## Q³ α-cristobalite SiO2(101) surface (4.9 SiOH nm⁻²), band of the bend of OH bonded to Hf and Si (one mode per cell) at the reacting site after the step O-HfCl3* + H → O-HfCl2* + HCl (earlier: HfCl4 binds at O-H and loses Cl as HCl), cell covering 1.6 square nanometres
GGA-PBEsol results
remark: not checked against measurements; the product may have lower forms
absolute IR intensity A per cell (E-field perpendicular to the surface): 120 km/mol

## p(2×2)-O on Ru(0001) at a quarter monolayer in hcp hollows, band of the antisymmetric deformation of CH3 bonded to N (the lower in wavenumber of 2 such; one mode per cell) at the reacting site after the step Ti(NMe2)4 → Ti(NMe2)3* + NMe2*, cell covering 1.0 square nanometres
rev-vdW-DF2 results
remark: not checked against measurements; the product may have lower forms
absolute IR intensity A per cell (E-field perpendicular to the surface): 0.0 km/mol

## hydroxylated monoclinic HfO2(-111), with 2.3 terminal OH and 2.3 bridging OH per nm², band of the skeletal bend at Mo bonded to four F and three O (mixed with the Mo-F stretch of F bonded to Hf and Mo; skeletal bend at Hf bonded to two F and six O; one mode per cell) at the reacting site after the step O-MoF5* + H2O → O-MoF4(OH)* + HF (earlier: MoF6 binds at O-H and loses F as HF), 1.3 nm² cell
GGA-PBEsol results
remark: not checked against measurements; other bonds also changed, which the equation doesn't show; the product may have lower forms; less sure, as it couples to atoms that were held; rough, from few k-points
IIR per cell (in-plane, x + y): 42 km/mol

## Si(100)-(2×1), with one OH and one H on each dimer, and every OH on the same side of the row, band of the Si-O stretch of OH bonded to Hf and Si (one mode per cell) at the reacting site before the step O-H* + O-HfCl3* → (O)2HfCl2* + HCl (earlier: HfCl4 binds at O-H and loses Cl as HCl), 1.2 nm² cell
GGA-PBEsol results
remark: not checked against measurements
absolute IR intensity A per cell (E-field perpendicular to the surface): 31 km/mol

## β-Si3N4(0001) with 6.0 NH2 and 6.0 NH per nm², band of the skeletal bend at C bonded to three C and Hf (mixed with the skeletal bend at CH bonded to two C and Hf; the higher in wavenumber of 2 such; 3 modes per cell) at the reacting site after the step N-H* + Hf(MeCp)2Me(OMe) → N-Hf(MeCp)2(OMe)* + CH4, 1.5 nm² cell
r2SCAN+rVV10 results
remark: not checked against measurements; the product may have lower forms
absolute IR intensity A per cell (E-field perpendicular to the surface): 3.0 km/mol

## a-InGaZnO4 surface at a coverage of 6.9 OH/nm², band of the Al-O stretch of OH bonded to Al and In (one mode per cell) at the reacting site before the step O-H* + O-AlCl2* → (O)2AlCl* + HCl (earlier: AlCl3 monomer binds at O-H and loses Cl as HCl), cell covering 1.2 square nanometres
GGA-PBEsol results
remark: not checked against measurements; one small patch, and a learned potential made the glass; other bonds also changed, which the equation doesn't show; rough, from few k-points
IIR per cell (in-plane, x + y): 130 km/mol

## otherwise chlorine-saturated 2×1 germanium (001) surface, band of the rock of SiH3 bonded to Ge (2 modes per cell) at the reacting site after the step SiH4(g) → SiH3* + H* (at the two atoms of one dimer (bare Ge and bare Ge)), cell covering 2.6 square nanometres
GGA-PBEsol results
remark: not checked against measurements; the product may have lower forms
absolute IR intensity A per cell (E-field perpendicular to the surface): 0.6 km/mol

## bare molybdenum (110) substrate, band of the antisymmetric deformation of CH3 bonded to O (2 modes per cell) at the reacting site before the step OMe* + H* → MeOH (earlier: MeOH dissociates at a bond to H), cell covering 1.1 square nanometres
r2SCAN+rVV10 results
remark: not checked against measurements
absolute IR intensity A per cell (E-field perpendicular to the surface): 0.2 km/mol